1. Ge4Se5O3 [P1]: HSE (remark: doubtful: the cell and its end members may not have kept one structure) excess enthalpy over a mechanical mixture of P41212 GeO2 and P41212 GeSe2 86.15 meV atom⁻¹